Simulation summary

At the B2GP-PLYP-D3(BJ)//ωB97X-D3(BJ) level, the reaction SnCl4(OH2)(g) + e⁻ → SnCl4⁻(g) + H2O(g) (remark: not checked against measurements) shows a thermochemical threshold Eth(0 K) of -2.21 eV.

At the PBE0-D3(BJ)//ωB97X-D3(BJ) level, the gas-phase dissociative ionization e⁻ + SnMe3(NEt2) → SnMe3 + NEt2⁺ (rearranged) + 2 e⁻ (remark: not checked against measurements) shows a thermochemical threshold Eth(0 K) of 7.71 eV.

According to ωB97M-V//ωB97X-D3(BJ), the gas-phase ion-pair formation e⁻ + AlMe(OiPr) → Al(OiPr)⁺ + CH3⁻ + e⁻ (remark: not checked against measurements) has a thermochemical threshold Eth(0 K) of 9.85 eV.

According to B2GP-PLYP-D3(BJ)//ωB97X-D3(BJ), the gas-phase reaction e + HBr → Br⁺ + H + 2e (remark: not checked against measurements) has a thermochemical threshold Eth(0 K) of 15.23 eV.